{"formula": "K2CdSnS4", "sg": "I-42m", "case": "at 3 GPa", "xc": "r²SCAN", "volume [Å³/atom]": 23.5}
{"formula": "SrRh₂GeP", "sg": "I4mm, No. 107", "xc": "GGA-PBEsol", "phonon-limited resistivity at 300 K [μΩ cm]": 29.2}
{"formula": "ScZr₂Al₆", "sg": "P6/mmm, No. 191", "case": "lattice parameters set to ScZr₂Ga₆ values", "xc": "r²SCAN", "mean distance to the nearest neighbour [Å]": 2.573, "mean distance from the Al site to its 3 nearest neighbours [Å]": 2.367}
{"formula": "YPdAgGe₂", "sg": "I4̄m2, No. 119", "xc": "r²SCAN", "volume [Å³/atom]": 18.8}
{"formula": "kesterite Ag₂ZnSnTe₄", "xc": "SevenNet-l3i5 (machine-learned potential)", "lowest optical phonon at the zone centre (negative if imaginary) [cm⁻¹]": 26.35}
{"formula": "Ba3MgO", "sg": "Pm-3m", "xc": "GGA-PBEsol", "Drude plasma energy (mean over directions) [eV]": 3.365, "resistivity times mean free path, ρλ (mean over directions) [10⁻¹⁶ Ω m²]": 18.40, "Poisson's ratio (Hill average)": 0.310, "longitudinal speed of sound in a polycrystal [km/s]": 3.217, "transverse speed of sound in a polycrystal [km/s]": 1.689, "elastic Debye temperature [K]": 174.9}
{"formula": "YRu", "sg": "Pm3̄m, No. 221", "xc": "r²SCAN", "density of states within about 0.2 eV of the Fermi level [states/eV per atom]": 0.676, "mean Fermi velocity [10⁵ m/s]": 6.902, "Drude plasma energy (mean over directions) [eV]": 7.123, "resistivity times mean free path, ρλ (mean over directions) [10⁻¹⁶ Ω m²]": 7.888}
{"formula": "AgCuIn₄", "sg": "P4/mmm, No. 123", "xc": "MACE-MPA-0 (machine-learned potential)", "formation energy [eV/atom]": -0.02}
{"formula": "Ga₂Si₄O₁₁", "sg": "P1̄, No. 2", "xc": "rVV10", "mean electron effective mass [m_e]": 0.48}
{"formula": "Na₂CsNbO₄", "sg": "I4̄2m, No. 121", "xc": "MACE-MPA-0 (machine-learned potential)", "bulk modulus [GPa]": 35}
{"formula": "Mn₂CoSn", "sg": "F4̄3m, No. 216", "case": "uniaxially strained by -1.2% along [111]", "xc": "MACE-MPA-0 (machine-learned potential)", "lowest optical phonon at the zone centre (negative if imaginary) [cm⁻¹]": 150.7}
{"formula": "LaFBr2", "sg": "P63/mmc", "xc": "HSE06+D3", "lattice constant a [Å]": 4.206, "lattice constant c [Å]": 14.32, "density [g/cm³]": 4.808, "mean distance to the nearest neighbour [Å]": 2.773, "shortest distance from F to its first shell of neighbours [Å]": 2.428, "longest distance from F to its first shell of neighbours [Å]": 2.428}
{"formula": "B₂PAs", "sg": "P4̄m2, No. 115", "case": "under 8 GPa pressure", "xc": "DD-RSH-CAM", "calculated smallest direct gap [eV]": 1.945}
{"formula": "Nb₇Ir", "sg": "I4/mmm, No. 139", "case": "lattice parameters set to V₇Ir values", "xc": "r²SCAN", "mean distance to the nearest neighbour [Å]": 2.576, "mean distance from the Nb site to its 8 nearest neighbours [Å]": 2.579}
{"formula": "Ba₃In₂Zn", "sg": "P4/mmm, No. 123", "xc": "HSE", "bulk modulus [GPa]": 21}
{"formula": "BaCaAg₂P₂", "sg": "P3̄m1, No. 164", "xc": "GGA-PBEsol", "elastic constant C44 [GPa]": 35.69, "Poisson's ratio (Hill average)": 0.257, "longitudinal speed of sound in a polycrystal [km/s]": 4.511, "transverse speed of sound in a polycrystal [km/s]": 2.581, "elastic Debye temperature [K]": 302.8}
{"formula": "Ti₂Si", "sg": "P6₃/mmc, No. 194", "xc": "LDA", "calculated band gap [eV]": 0.00}
{"formula": "V₂BC", "sg": "Amm2, No. 38", "xc": "PET-MAD-S 1.6 (machine-learned potential)", "lowest optical phonon at the zone centre (negative if imaginary) [cm⁻¹]": 284.5}
{"formula": "MoIrAl", "sg": "Imma, No. 74", "xc": "r²SCAN", "density of states within about 0.2 eV of the Fermi level [states/eV per atom]": 0.681, "Drude plasma energy (mean over directions) [eV]": 4.566, "resistivity times mean free path, ρλ (mean over directions) [10⁻¹⁶ Ω m²]": 10.79}
{"formula": "L21 HfRh₂Al", "xc": "HSE", "volume [Å³/atom]": 15.3}
{"formula": "YSbSe₄", "sg": "P1̄, No. 2", "case": "under 0.5 GPa pressure", "xc": "rVV10", "remark": "without LO-TO splitting", "highest zone-center phonon frequency [cm-1]": 244}
{"formula": "Zn₄SeS₂Te", "sg": "Cm, No. 8", "case": "+3.6% strain along [100], no Poisson relaxation", "xc": "DD-RSH-CAM", "calculated smallest direct gap [eV]": 1.869}
{"formula": "HgGeF₆", "sg": "R3̄, No. 148", "xc": "vdW-DF2", "lowest optical phonon at the zone centre (negative if imaginary) [cm⁻¹]": 95.81}
{"formula": "VRu₂Si", "sg": "P4/mmm, No. 123", "xc": "GGA-PBEsol", "resistivity times mean free path, ρλ (mean over directions) [10⁻¹⁶ Ω m²]": 9.261, "resistivity times mean free path, ρλ (in the basal plane) [10⁻¹⁶ Ω m²]": 6.782, "resistivity times mean free path, ρλ (along c) [10⁻¹⁶ Ω m²]": 34.40, "Poisson's ratio (Hill average)": 0.297, "longitudinal speed of sound in a polycrystal [km/s]": 7.020, "transverse speed of sound in a polycrystal [km/s]": 3.769}